wurtzite ZnO in P63mc, complex formed by S at the O position and N at the O position, charge +2, spin 1/2, about C1 symmetry, nucleus: Zn with 3 O at 1.95 to 1.97 Å and 1 N at 2.05 Å, 2.05 Å from the atom with the most spin
functional: PBEsol on HSE06 geometries
⁶⁷Zn electric quadrupole coupling e²qQ/h: 14.2 MHz
spin density integrated over the atom's Voronoi cell: 0.009 electrons